Computed values

DFT-PBEsol run on Ni3Co2 (C2/c) finished: longitudinal sound velocity v_l (polycrystalline) = 6.347 km s⁻¹, transverse elastic wave velocity in the polycrystal = 3.363 km s⁻¹, θ_D from elastic constants = 512.8 K